{"formula": "thermally activated ALD of IrSi using IrH(PF₃)₄/SiH₂Cl₂ cycles on IrSi(011) terminated by silicon (cell edges b < a < c)", "case": "doses: 10 Pa for 2 s then 100 Pa for 10 s, with 5 s purges", "xc": "a mean-field microkinetic model on optB88-vdW//rev-vdW-DF2 (worse than guessing on published processes)", "remark": "this model missed its lab check; growth from the precursor alone may be false; saturation is unsure, as dense layers rebuild the surface; no growth of IrSi; that may be false, as this functional puts deposition too far uphill; not yet steady", "net Ir growth per cycle (300 °C) [atoms/nm²]": 0.035, "net Si growth per cycle (300 °C) [atoms/nm²]": 0.049, "net Ir growth per cycle (400 °C) [atoms/nm²]": 0.00, "net Si growth per cycle (400 °C) [atoms/nm²]": 0.0079}